{"formula": "InAlBSb3", "sg": "No. 8", "xc": "r²SCAN+D3(BJ)", "volume [Å³ per atom]": 26.7}
{"formula": "La8Al2Sb2SeS3", "sg": "No. 12", "xc": "MACE-MPA-0 (machine-learned potential)", "volume [Å³ per atom]": 30.0}
{"formula": "Ca8PN4", "sg": "F-43m", "xc": "PET-OMat-S (machine-learned potential)", "volume [Å³ per atom]": 22.8}
{"formula": "IrRuPt8Ni2Si8", "sg": "Pm", "xc": "GGA-PBEsol", "volume [Å³ per atom]": 14.1}